buckled-dimer Si0.5Ge0.5(100)p(2×2) surface without adsorbates, Cl atom (in Cl5Si2; bonded to Si; Cl-Si 2.07 Å; one of 4 alike) of reacted Si2Cl6 (split into Cl5Si2 (on Ge) and Cl (on Si)), coverage = 0.82/nm2 by r2SCAN+rVV10 (remark: one random arrangement of the alloy; other products may be lower) -> vertical distance above the highest heavy atom of the adsorbate-free surface 1.4 angstrom
clean Cu(111), N atom (bonded to 2 C and Ge; N-C 1.44 to 1.45 Å, N-Ge 1.82 Å; one of 2 alike) of intact adsorbed Ge(NMe2)4, coverage = 1.14/nm2 by r2SCAN+rVV10 -> vertical distance above the highest heavy atom of the adsorbate-free surface 4.0 angstrom
clean NiAl(110), Cl atom (bonded to W, and to Al of the surface; Cl-W 2.73 Å, Cl-surface Al 2.26 Å; one of 2 alike) of intact adsorbed WCl6, coverage = 1.08/nm2 by r2SCAN+rVV10 (remark: partly dissociated, with a bond stretched by over 18%; may be in another magnetic state; at best metastable, as a reacted form is lower) -> vertical distance above the highest heavy atom of the adsorbate-free surface 2.3 angstrom
bare (0001) β-Si3N4, Cl atom (bonded to Si, and to Si of the surface; Cl-Si 2.18 Å, Cl-surface Si 2.19 Å; one of 2 alike) of intact adsorbed Si2Cl6, coverage = 0.67/nm2 by r2SCAN+rVV10 (remark: the surface is metastable, as it has a lower form; partly dissociated, with a bond stretched by over 18%; at best metastable, as a reacted form is lower) -> vertical distance above the highest heavy atom of the adsorbate-free surface 1.4 angstrom
clean, distorted cubic TaN(100) surface, N atom (bonded to 2 C and Sn; N-C 1.45 Å, N-Sn 2.07 Å) of intact adsorbed Sn(NMe2)4, coverage = 0.65/nm2 by r2SCAN+rVV10 (remark: the thin slab distorts; the surface is metastable, as it has a lower form; at best metastable, as a reacted form is lower) -> vertical distance above the highest heavy atom of the adsorbate-free surface 4.4 angstrom
OH-terminated amorphous HfO2 (6.7 OH nm⁻²), Cl atom (in Cl5W; bonded to W; Cl-W 2.27 Å; one of 3 alike) of reacted WCl6 (split into Cl5W (on Hf and O) and Cl (on Hf)), coverage = 0.84/nm2 by r2SCAN+rVV10 (remark: one small patch, and a learned potential made the glass; other products may be lower) -> vertical distance above the highest heavy atom of the adsorbate-free surface 1.8 angstrom